Calculated properties

1. Sn3GeO8 [Immm]: HSE06 with spin-orbit coupling where it matters, over all directions mean electron effective mass 0.24 m_e